First-principles data

Compound	Symmetry	System	Theory	Remark	Result
Ge–H bond oxidation in Ge(OH)3-H by aqueous peracetic acid (PAA)	-	with 3 extra explicit solvent waters and 1 molar etchant, an alternative (concerted oxidation) to the lowest-lying pathway found	ωB97M-V/SMD//B3LYP-D4	this method missed its lab check; probably too high, as this functional overestimates saddles with a long O-O bond; ωB97M-V's barriers for Ge and SiGe are far above those from measured etch rates	Gibbs energy barrier at 25 °C (largest rise from the reactants or any minimum reached first) 147.0 kJ/mol
unsupported 3-cation-layer HfO2 (112) slab cleaved from the tetragonal P42/nmc phase	-	indices in the a, b, c = 3.6, 3.6, 5.2 Å setting, adsorbate-free, no symmetry breaking allowed	HSE06 on r²SCAN+rVV10 geometries	not checked against measurements; keeps its phase only while its symmetry is held; the k-mesh can miss a band edge	electron affinity (from the bulk band edge, mean of both faces) 1.06 eV
amorphous Si3N4 with NH2 and NH surface densities of 4.3 and 4.3 nm⁻²	-	etch step (*N)2SiF2 + H2O(g) → (*N)SiF2(OH) + *NH (H2O breaking the Si-N back bond; once the site has reacted with 1 HF), cleavage of the 1.73 Å bond of the Si initially coordinated by F at 1.59 and 1.61 Å and N at 1.73 and 1.75 Å, cell area 1.16 nm²	HSE06-D3(BJ)//r²SCAN+rVV10	one patch of a glass that a learned potential made; one site of one small amorphous model; the surface is metastable, as it has a lower form	computed gap of the thin slab with its surface states (before the step) 4.71 eV; highest occupied level of the slab (before the step, relative to vacuum) -5.53 eV; lowest unoccupied level of the slab (before the step, relative to vacuum) -0.82 eV; computed gap of the thin slab with its surface states (at the transition state) 4.65 eV
the reaction Ti(NH3)Cl3* → Ti(NH3)Cl2* + Cl* on N/Ti-terminated TiN(100)	-	-	RPBE//rev-vdW-DF2	-	activation barrier from the adsorbed reactant 0.71 eV
CuAl2	I4/mcm	free-standing 1.48 nm diameter [110] nanowire, 102 atoms per repeat, as Al68Cu34	RPBE on rescaled r²SCAN geometries	this method missed its lab check on elements' work functions	work function 4.15 eV
thermal ALD, film: Mo3Si, starting surface: Mo3Si(110), Si-terminated, pulse sequence: MoF5, SiH3CH3	-	doses: 10 Pa for 2 s then 100 Pa for 10 s, with 5 s purges	a mean-field microkinetic model on optB88-vdW//rev-vdW-DF2 (worse than guessing on published processes)	this model missed its lab check; growth from the precursor alone may be false; saturation is unsure, as dense layers rebuild the surface; no growth of Mo3Si, with solid C favoured; that may be false, as this functional puts deposition too far uphill	net Mo growth per cycle (300 °C) 0.00 atoms/nm²; net Si growth per cycle (300 °C) 0.00 atoms/nm²; net Mo growth per cycle (400 °C) 0.00 atoms/nm²; net Si growth per cycle (400 °C) 0.00 atoms/nm²
electron-impact ion-pair formation of V⁺ and O⁻ from gas-phase VO	-	-	B2GP-PLYP-D3(BJ)//ωB97X-D3(BJ)	not checked against measurements	thermochemical threshold energy at 0 K 11.74 eV
monoclinic zirconium oxide	-	O-site Te (TeO), 3-coordinate O site, mean O–Zr bond length 2.09 Å, spin-only moments 0 μB (charge +2) and 1 μB (charge +1), charge +1 in a higher-lying local minimum	HISS	it has rearranged away from the named sites; one charge is never the lowest (negative U); from an extrapolated curve; such barriers missed their lab check, and real ones can be far lower	classical capture barrier from the configuration-coordinate curves (electron capture at charge +2) 0.06 eV
trimethylsilylated α-cristobalite SiO2(101) with 2.4 OSiMe3 and 2.4 OH per nm²	-	etch step (*O)Si(CH3)3 + HF(g) + NH3(g) → (*O)SiF(CH3)2 + CH4(g) + NH3(g) (HF replacing CH3, with NH3 as the proton's relay), lateral cell area of 1.63 nm²	r²SCAN+rVV10	-	Bader charge of the reacting Si atom at the transition state 3.11 e; Bader charge of the reacting C atom at the transition state -0.59 e; Bader charge of the reacting F atom at the transition state -0.89 e; Bader charge of the reacting N atom at the transition state -1.06 e
amorphous indium zinc oxide (In:Zn = 5:1 in atomic ratio) with interstitial hydrogen	-	S7 (174-atom structural model)	DFT (r2SCAN)	a learned potential made the glass; not checked against measurements	mean energy over all O sites, relative to the most stable form found (charge +1) 0.67 eV; standard deviation of the energy over all O sites (charge +1) 0.38 eV
gas-phase dissociative ionization e⁻ + Ta(SiMe3)F4 → Ta(SiMe3)F3 + F⁺ + 2 e⁻	-	-	B2GP-PLYP-D3(BJ)//ωB97X-D3(BJ)	not checked against measurements	thermochemical threshold energy at 0 K 23.52 eV
In in place of one W atom in the top plane of the W(100) surface	-	-	rev-vdW-DF2	this method missed its lab check on pure metals	substitution energy (In taken from gaseous InH3 minus 3/2 H2, W returned to solid W) -3.61 eV; segregation energy (from the like site 4.6 Å deep, negative if this site is favored) -3.76 eV
isolated neutral Li–Co diatomic system	-	lowest state found, a positive value means Co is the positive end of the dipole	scalar-relativistic r²SCAN	-	dipole moment (0.3 Å apart) 2.04 D; dipole moment (0.35 Å apart) 2.21 D; dipole moment (0.4 Å apart) 2.35 D; dipole moment (0.45 Å apart) 2.46 D; dipole moment (0.5 Å apart) 2.53 D; dipole moment (0.6 Å apart) 2.49 D
bare RuAl(110)	-	surface Ru atom (bonded to 6 Al and 4 Ru, and to Cl of the adsorbate; 0.1 Å above the adsorbate-free surface's top heavy atom; one of 3 alike) beside intact adsorbed MoOCl4, coverage 1.00 per nm²	r²SCAN ΔSCF on r²SCAN+rVV10 geometries	its lab check passed, but had no case like this; at best metastable, as a reacted form is lower	core-level Ru 3d5/2 binding-energy shift (relative to the substrate's own line) 0.07 eV; initial-state part of the Ru 3d5/2 shift (relative to the substrate's own line) 0.16 eV; final-state (screening) part of the Ru 3d5/2 shift (relative to the substrate's own line) -0.09 eV
cobalt	No. 194	free-standing (0001) slab, 0.4 nm thick,, thickness 2 ML, temperature 300 K, current direction [11-20]	r²SCAN on rescaled PBEsol geometries	not checked against measurements	ballistic conductance per width (Fermi level shifted by -0.2 eV) 5.85 G₀/nm; ballistic conductance per width (Fermi level shifted by -0.1 eV) 5.79 G₀/nm; ballistic conductance per width (Fermi level shifted by +0.1 eV) 5.31 G₀/nm; ballistic conductance per width (Fermi level shifted by +0.2 eV) 5.43 G₀/nm
α-gallium(III) nitride	-	Mo interstitial (Mo_i), total spin moment of 2 μB in the +2 charge state and 1 μB in the +1 charge state	hybrid DFT (HSE06)	the carrier changes its orbital on the way; from an extrapolated curve; such barriers missed their lab check, and real ones can be far lower	classical capture barrier from the configuration-coordinate curves (electron capture at charge +2) 0.01 eV
wurtzite-type ZnO with calcium substituted on 33.3% of the cation sites	-	zero stress, one Zn32Ca16O48 special quasirandom structure (SQS)	hybrid DFT (HSE06)	not checked against measurements	lattice constant a 3.435 Å; lattice constant c 5.271 Å
Si(100)-(2×1) with H-Si-Si-H surface dimers (one H per dimer atom)	-	reaction HfCpCl3 → Hf(C5H5)Cl2* + Cl* (opening one of the surface's Si-Si bonds; HfCpCl3 = trichloro(cyclopentadienyl)hafnium), lateral cell area: 1.18 nm²	ωB97M-V//r²SCAN+rVV10	r2SCAN+rVV10 missed its lab check on barriers	activation barrier (from the adsorbed state) 1.84 eV; transition-state energy (relative to the separated reactants) 1.22 eV
formation of C* and O* from CO* on the Rh(211) facet with O preadsorbed at an areal density of 7.5 nm⁻²	-	simulation cell of 1.07 nm² in the surface plane	harmonic transition-state theory on rev-vdW-DF2	this method missed its lab check on clean surfaces' barriers; the layer rearranges into a higher form than its reference, and a lower one may exist; the barrier may be too low, as DFT didn't follow the whole path	log10 of the forward rate constant in s⁻¹ (200 °C) -17.8; log10 of the forward rate constant in s⁻¹ (300 °C) -12.6; log10 of the forward rate constant in s⁻¹ (400 °C) -9.0; log10 of the backward rate constant in s⁻¹ (300 °C, per site at unit coverages) 0.4; log10 of the reaction probability per collision from the gas (300 °C, if the layer doesn't block it) -14.4
hydroxylated anatase TiO2(001) slab with 4.7 terminally bound OH per nm² of surface	-	Mo atom (in ClMoO2; bonded to 2 O and Cl, and to 2 O of the surface) of the adsorbed product of the step O-H* + MoO2Cl2 → O-MoO2Cl* + HCl, adsorbate coverage of 0.78 per nm²	r²SCAN on r²SCAN+rVV10 geometries	the real surface's full reconstruction is left out; the product may have lower forms; less sure, as electrons probably drifted into a level that the hole pulls down	Bader charge of Mo (with the core hole, counting its charge) 2.32 e; adsorbate's gain of Bader electrons with the core hole (which overstates the charge transfer) 0.57
ScCl2 + H⁻ channel of DEA to gaseous ScHCl2	-	-	ωB97M-V//ωB97X-D3(BJ)	not checked against measurements	thermochemical threshold energy at 0 K 2.21 eV
isolated neutral N–Mg diatomic system	-	energetically most favorable electronic state identified	scalar-relativistic r²SCAN	-	highest occupied orbital energy (0.7 Å apart) -5.11 eV; highest occupied orbital energy (0.8 Å apart) -5.03 eV; highest occupied orbital energy (0.9 Å apart) -4.99 eV; highest occupied orbital energy (1 Å apart) -4.98 eV; highest occupied orbital energy (1.1 Å apart) -5.12 eV; highest occupied orbital energy (1.2 Å apart) -5.42 eV
In substitutional at the S site of freestanding single-layer 2H-MoS2	-	-	hybrid DFT (HSE06)	such sites, shapes and spins missed their lab check	net spin moment (charge +1) 0.0 μB; distance from the In atom to its nearest neighbour, Mo (charge +1) 3.63 Å; Bader charge of the In atom (charge +1) 0.68 e; net spin moment (charge 0) 1 μB; distance from the In atom to its nearest neighbour, Mo (charge 0) 3.45 Å; Bader charge of the In atom (charge 0) 0.60 e
gas-phase abstraction pathway from AlH(CH3)2 + CH3 to Al(CH3)2 + CH4	-	-	ωB97M-V//ωB97X-D3(BJ)	-	reaction enthalpy at 298 K -75.3 kJ/mol; Gibbs energy of reaction at 100 °C and 1 bar -69.6 kJ/mol; Gibbs energy of reaction at 200 °C and 1 bar -67.8 kJ/mol; Gibbs energy of reaction at 300 °C and 1 bar -65.7 kJ/mol; Gibbs energy of reaction at 400 °C and 1 bar -63.4 kJ/mol